Calculated properties

DFT (r2SCAN) predicts that Ba5Ti2Re2O13 (Cmcm) has a cell volume per atom of 14 A^3/atom. r2SCAN+U gives Zn4FeScO7 (P63/mmc) a cell volume per atom of 12 A^3/atom. DFT (r2SCAN) predicts that SrZr(BO3)2 (P63/m) has a formation energy from the elements of -3.2 eV/atom. DFT (r2SCAN) predicts that ordered BeSe0.5S0.5 (I-42d) has a shear modulus μ of 63 GPa and a Young's modulus E of 153 GPa. DFT (r2SCAN) gives V5O6 (P-1) an incompressibility of 176 GPa. r2SCAN+rVV10 gives AuNbS2 (P63/mmc) (no spin) a crystal density of 7.93 g/cm3, an E_coh per atom of 5.14 eV/atom and a total density of states (TDOS) at EF of 0.055 per eV per atom. DFT (r2SCAN) predicts that Ca5MgFe4(CO3)12 (P-1) has a formation energy from the elements of -1.9 eV/atom. DFT (r2SCAN) predicts that NiTi2S4 (C2/m) has a crystal density of 4.12 g/cm3, an energy above the lowest-energy combination of other phases of 8 meV per atom, an E_coh per atom of 5.03 eV/atom and a total density of states (TDOS) at EF of 0.32 per eV per atom.